| Crystal | System | Functional | Remark | Mg 2p BE shift referenced to the magnesium-on-zirconium defect with charge -2 [eV] |
|---|---|---|---|---|
| m-zirconium dioxide | Mg replacing Zr paired with Ge replacing Zr, charge -2, atom: Mg with 7 O at 2.09 to 2.65 Å, part of the defect | HSE06 ΔSCF on r2SCAN geometries | such values missed their lab check, which had only other elements; the frozen core may make Mg's shifts 10 to 20% too large | 0.26 |